At the r2SCAN ΔSCF on r2SCAN+rVV10 geometries level, a surface O atom (bonded to 3 Zn, and to In of the adsorbate; 0.1 Å below the adsorbate-free surface's top heavy atom) beside the adsorbed product of the step O-H* + In(acac)3 → O-In(acac)2* + Hacac on ZnO(0001) (wurtzite, hydroxylated, 5.6 bridging OH/nm²) (surface coverage 0.92 nm⁻²) (remark: its lab check passed, but had no case like this; the slab has an unscreened polarization field; the slab's own field lowers the top's lines by roughly 0.2 eV against the substrate's; the product may have lower forms) shows an E$_B$(O 1s) (adsorbate-free surface E$_{vac}$ = 0, calibrated to one experimental line) of 532.58 eV, an O 1s core-level shift with respect to the substrate line of -0.69 eV and an O 1s CLS in the initial-state approximation, relative to the substrate peak of -0.64 eV. At the HSE06 ΔSCF on r2SCAN+rVV10 geometries level, a surface O atom (bonded to 3 La, and to Al of the adsorbate; 0.8 Å below the adsorbate-free surface's top heavy atom) beside the adsorbed product of the step O-AlEt2* + H2O → O-AlEt(OH)* + C2H6 (earlier: AlEt3 monomer binds at O-H and loses Et as C2H6) on (0001)-oriented hexagonal La$_2$O$_3$ with a hydroxylated surface carrying 10.0 OH sites per nm² (surface coverage 0.83 nm⁻²) (remark: its lab check passed, but had no case like this; one of several forms of this termination; the surface is metastable, as it has a lower form; the product may have lower forms; a little less sure, as it converged slowly) shows an E$_B$(O 1s) (adsorbate-free surface E$_{vac}$ = 0, calibrated to one experimental line) of 532.83 eV. At the PBEsol ΔSCF on r2SCAN+rVV10 geometries level, a surface O atom (bonded to 2 Hf, and to Si of the adsorbate; 0.2 Å above the adsorbate-free surface's top heavy atom) beside the adsorbed product of the step SiCl4 → SiCl3* + Cl* on clean monoclinic HfO$_2$($\bar{1}$11) surface (surface coverage 0.76 nm⁻²) (remark: its lab check passed, but had no case like this; the product may have lower forms) shows an E$_B$(O 1s) (adsorbate-free surface E$_{vac}$ = 0, calibrated to one experimental line) of 536.98 eV and an O 1s core-level shift with respect to the substrate line of 1.33 eV. At the r2SCAN ΔSCF on r2SCAN+rVV10 geometries level, an O atom (in C5O5W; bonded to C; one of 5 alike) of reacted W(CO)6 (split into C5O5W (on Cu) and CO (on Cu)) on pristine copper (100) substrate (surface coverage 0.99 nm⁻²) (remark: its lab check passed, but had no case like this; other products may be lower) shows an O 1s core-level binding energy relative to E$_F$ (calibrated against one experimental peak) of 532.11 eV. According to HSE06 ΔSCF on r2SCAN+rVV10 geometries, a surface O atom (bonded to 3 Zr, and to Si of the adsorbate; 0.9 Å below the adsorbate-free surface's top heavy atom) beside the adsorbed product of the step O-H* + SiH2Cl2 → O-SiH2Cl* + HCl on ZrO$_2$($\bar{1}$11) (monoclinic, hydroxylated, bridging OH at 4.5 nm⁻²) (surface coverage 0.75 nm⁻²) (remark: its lab check passed, but had no case like this; the product may have lower forms) has an E$_B$(O 1s) (adsorbate-free surface E$_{vac}$ = 0, calibrated to one experimental line) of 535.30 eV and an O 1s core-level shift with respect to the substrate line of 0.67 eV. At the PBEsol ΔSCF on r2SCAN+rVV10 geometries level, an O atom (bonded to C and Hf; one of 3 alike) of intact adsorbed Hf(OEt)4 on non-crystalline Al$_2$O$_3$ carrying 7.2 OH per nm² of surface (surface coverage 0.45 nm⁻²) (remark: its lab check passed, but had no case like this; one small patch, and a learned potential made the glass; the surface is metastable, as it has a lower form; a bond of the surface opens) shows an E$_B$(O 1s) (adsorbate-free surface E$_{vac}$ = 0, calibrated to one experimental line) of 535.49 eV and an O 1s core-level shift with respect to the substrate line of -0.55 eV. According to PBEsol ΔSCF on r2SCAN+rVV10 geometries, a surface O atom (bonded to Si, and to Co of the adsorbate; 0.4 Å below the adsorbate-free surface's top heavy atom) beside the adsorbed product of the step O-H* + Co(iPr-amd)2 → O-Co(iPr-amd)* + HiPr-amd (iPr-amd = N,N'-diisopropylacetamidinato) on (101) face of alpha-cristobalite SiO$_2$ carrying 4.9 hydroxyls per square nanometre as single silanols (surface coverage 0.61 nm⁻²) (remark: its lab check passed, but had no case like this; the product may have lower forms) has an E$_B$(O 1s) (adsorbate-free surface E$_{vac}$ = 0, calibrated to one experimental line) of 535.68 eV and an O 1s core-level shift with respect to the substrate line of -2.26 eV. According to RPBE ΔSCF on r2SCAN+rVV10 geometries, an O atom (in C11H10Co2O5; bonded to C, and to Ti of the surface; O-C 1.19 Å, O-surface Ti 2.28 Å; one of 3 alike) of the adsorbed product of the step CCTBA → CO* + C11H10Co2O5* (CCTBA dissociates at its Co-C bond) on clean TiN(100) surface (surface coverage 0.86 nm⁻²) (remark: its lab check passed, but had no case like this; the product may have lower forms) has an O 1s core-level binding energy relative to E$_F$ (calibrated against one experimental peak) of 532.83 eV.